With DD-RSH-CAM, we obtain for Ag on In's site in zinc-blende InSb [F-43m] (remark: this charge state isn't settled) a shortest Ag–Sb bond length, q = 0 of 2.69 Å, a distance of the Ag atom from the lattice site, charge 0 of 0.08 Å, a shortest Ag–Sb bond length, q = -1 of 2.70 Å, a distance of the Ag atom from the lattice site, charge -1 of 0.06 Å, a shortest Ag–Sb bond length, q = -2 of 2.69 Å and a distance of the Ag atom from the lattice site, charge -2 of 0.04 Å.